DFT results

Compound & System & Method & Remark & Shift in In 3d core-electron binding energy (ΔCEBE) from the In average of the film without defects, maximum of 8 indium sites [eV] & 1σ width of the In 3d core-level shift (CLS) distribution for the 8 sites where that species is In [eV] \\
\hline
amorphous-phase InGaZnO$_4$ & nearest metal to an H on metal at an O vacancy holding two H (charge 0) & HSE06 ΔSCF on r2SCAN geometries & not checked against measurements; a learned potential made the glass; some sites include a lasting rearrangement of the glass & 0.22 & 0.18 \\